Calculated properties

r2SCAN predicts that monoclinic RbCsAg3AuP2 (#8) has a lattice constant a of 15.84 Å, a lattice constant b of 5.826 Å, a lattice constant c of 5.953 Å, a density of 5.152 g/cm³, a mean distance to the nearest neighbour of 2.702 Å and a β of the conventional cell of 110.0 °.